We ran LDA on rhombohedral Ga3 Ge4 Ni4 [R-3m, rhombohedral] and found that its density is 7.97 g/cm³, its energy above competing phases is 21 meV/atom and its states at Fermi level is 0.28 per eV per atom.
When trigonal Ca11 Ga2 Li2 Mg21 O36 [P3m1, trigonal] is calculated with PBE0, the density is 3.65 g/cm³ and the energy above competing phases is 105 meV/atom.
When tetragonal Co1 N1 Pt1 [P4/mmm, tetragonal] is calculated with r2SCAN, the density is 13.55 g/cm³, the energy above competing phases is 420 meV/atom, the cohesive energy is 4.74 eV/atom and the states at Fermi level is 0.63 per eV per atom.
We ran r2SCAN on Mg4CrRhV6O16 [R-3m] and found that its density is 4.55 g/cm³, its energy above competing phases is 71 meV/atom and its cohesive energy is 5.78 eV/atom.
We ran r2SCAN on cubic Cu1 Pd3 Sn4 Zr4 [P-43m, cubic] and found that its density is 8.03 g/cm³, its energy above competing phases is 30 meV/atom, its cohesive energy is 5.06 eV/atom and its states at Fermi level is 0.29 per eV per atom.
We ran r2SCAN on trigonal C8 Hf4 K1 Nb8 Se8 [P3m1, trigonal] and found that its density is 6.86 g/cm³, its energy above competing phases is 88 meV/atom, its cohesive energy is 6.46 eV/atom and its states at Fermi level is 0.28 per eV per atom.
We ran r2SCAN on tetragonal Ga2 Mg1 N4 Sn1 [I-42m, tetragonal] and found that its density is 5.58 g/cm³, its energy above competing phases is 43 meV/atom and its cohesive energy is 4.24 eV/atom.
We ran r2SCAN+U on MgMn3Mo4O16 [Cm] and found that its density is 4.05 g/cm³ and its energy above competing phases is 15 meV/atom.
We ran r2SCAN on tetragonal Mg1 Ni1 Pt4 Zn4 [P4/m, tetragonal] and found that its density is 13.41 g/cm³, its energy above competing phases is 10 meV/atom, its cohesive energy is 4.11 eV/atom and its states at Fermi level is 0.23 per eV per atom.
We ran r2SCAN on tetragonal Cl3 F1 Ti1 [I41/a, tetragonal] and found that its density is 2.30 g/cm³, its energy above competing phases is 40 meV/atom and its cohesive energy is 4.14 eV/atom.
When hexagonal Ga2 N2 Ti3 [P63/mmc, hexagonal] is calculated with r2SCAN, the density is 5.75 g/cm³, the cohesive energy is 5.44 eV/atom and the states at Fermi level is 0.491 per eV per atom.
We ran r2SCAN on Sc6WN8 [Fm-3m] and found that its density is 5.29 g/cm³, its energy above competing phases is 38 meV/atom and its cohesive energy is 6.49 eV/atom.
We ran r2SCAN+rVV10 on BaYO2 [P63/mmc] and found that its density is 6.26 g/cm³, its energy above competing phases is 144 meV/atom, its cohesive energy is 6.12 eV/atom and its states at Fermi level is 0.21 per eV per atom.
We ran SCAN on BeAl14SiC12 [Cm] and found that its density is 3.00 g/cm³.
When orthorhombic chromic arsenate (CrAsO4) [Cmcm, orthorhombic] is calculated with r2SCAN, the density is 4.77 g/cm³, the energy above competing phases is 21 meV/atom and the cohesive energy is 4.72 eV/atom.
When Ge2VO6 [Cmmm] is calculated with r2SCAN+U, the density is 5.69 g/cm³ and the energy above competing phases is 0 meV/atom.